Calculated properties

Si, complex formed by a silver substitutional and a hydrogen interstitial defect, total spin moment of 1 μB in the -1 charge state and 0 μB in the -2 charge state
functional: HSE
remark: one charge would lose its carrier to a band; this level is far from its measurements
mass-weighted displacement ΔQ between charge states -1 and -2: 1.54 amu^½ Å
largest shift in atomic position between the relaxed -1 and -2 charge states: 0.09 Å

GaN, nitrogen-site germanium, total spin moment of 1 μB in the 0 charge state and 0 μB in the -1 charge state
functional: HSE
mass-weighted displacement ΔQ between charge states 0 and -1: 1.58 amu^½ Å
largest shift in atomic position between the relaxed 0 and -1 charge states: 0.08 Å

alpha-quartz SiO₂ [P3₂21, no. 154], silicon-site bismuth, total spin moment of 0 μB in the +1 charge state and 1 μB in the 0 charge state
functional: HISS
mass-weighted displacement ΔQ between charge states +1 and 0: 5.65 amu^½ Å
largest shift in atomic position between the relaxed +1 and 0 charge states: 0.59 Å

α-Al₂O₃ [R-3c, no. 167], aluminum-site ruthenium, total spin moment of 0 μB in the -1 charge state and 1 μB in the -2 charge state
functional: HSE
remark: one charge is never the lowest (negative U)
mass-weighted displacement ΔQ between charge states -1 and -2: 1.71 amu^½ Å
largest shift in atomic position between the relaxed -1 and -2 charge states: 0.24 Å

β-Si₃N₄, nitrogen-site phosphorus, 3-coordinate N site, mean N–Si bond length 1.74 Å, spin-only moments 1 μB (charge -1) and 0 μB (charge -2), charge -1 in a higher-lying local minimum
functional: HISS
remark: one charge is never the lowest (negative U)
mass-weighted displacement ΔQ between charge states -1 and -2: 2.21 amu^½ Å
largest shift in atomic position between the relaxed -1 and -2 charge states: 0.36 Å

InGaZnO4 [P2/m], vacancy of O next to a vacancy of Zn, with its cations ordered, on the O site with 2 Ga + 2 Zn neighbours at a mean 1.99 Å, net spin 1 μB at charge +1 and 0 μB at charge 0
functional: r²SCAN
remark: one charge is never the lowest (negative U)
mass-weighted displacement ΔQ between charge states +1 and 0: 0.98 amu^½ Å
largest shift in atomic position between the relaxed +1 and 0 charge states: 0.04 Å

monoclinic HfO₂, hafnium-site rhenium, total spin moment of 1 μB in the -4 charge state and 0 μB in the -5 charge state
functional: DD-r2SCAN
remark: an unsure charge correction
mass-weighted displacement ΔQ between charge states -4 and -5: 2.37 amu^½ Å
largest shift in atomic position between the relaxed -4 and -5 charge states: 0.12 Å

monoclinic HfZrO₄ [Pc, no. 7], oxygen-site vacancy, O site, 2 Hf + 2 Zr neighbours at a mean 2.19 Å, net moment 1 μB at charge -1 and 0 μB at charge -2
functional: r²SCAN
remark: one charge would lose its carrier to a band
mass-weighted displacement ΔQ between charge states -1 and -2: 1.89 amu^½ Å
largest shift in atomic position between the relaxed -1 and -2 charge states: 0.11 Å

interstitial H near the interface of pseudomorphic Ge on Si(001), 2.7 Å into the Si from interface 1, bonded to 1 Ge + 1 Si at charge +1, bonded to 1 Si at charge -1
functional: HSE
remark: one site in one model; one charge is only metastable; this method missed its lab check; includes rebonding
mass-weighted displacement ΔQ between charge states 0 and -1: 5.8 amu^½ Å

4H-SiC, complex formed by silicon-site boron and a silicon-site vacancy, Si(h)–Si(h) pair, M = 2 μB (q = -1), M = 3 μB (q = -2), metastable at q = -1
functional: r²SCAN
remark: may be a broken-symmetry spin state; the spin is unsure; the pair isn't bound at some charges
mass-weighted displacement ΔQ between charge states -1 and -2: 0.57 amu^½ Å
largest shift in atomic position between the relaxed -1 and -2 charge states: 0.06 Å

N-Ga3 dangling bond near the polar GaN/Si₃N₄ interfaces, depth 1.0 Å in the GaN, N-polar (000-1) face against Si₃N₄, interface 2
functional: HSE
remark: one site in one model; the defect moves or rebonds away from this site; this method failed its lab check on Si and SiC; includes rebonding
mass-weighted displacement ΔQ between charge states +1 and -1: 5.9 amu^½ Å

β-Ga2O3 [C2/m], interstitial N, net spin 2 μB at charge +1 and 1 μB at charge 0, in a metastable form at charge +1
functional: HISS
mass-weighted displacement ΔQ between charge states +1 and 0: 2.65 amu^½ Å
largest shift in atomic position between the relaxed +1 and 0 charge states: 0.22 Å